Sc5Ru4Ga(101) [P4/mmm], 9.4 Å film
functional: MACE-MPA-0 (machine-learned potential)
surface formation energy: 2.0 J/m2

Ru2PtNiAl4(110) [P4/mmm], 8.5 Å film
functional: HSE12
remark: doubtful: it includes the strain energy of another functional's geometry
surface formation energy: 2.2 J/m2

Pd3Au4Cu(010) [C2/m], 8.0 Å film
functional: EAM (force field)
surface formation energy: 1.3 J/m2

Cu2HfS2Se [C2/m], (001) surface, 13.3 Å film
functional: HSE06
surface formation energy: 0.3 J/m2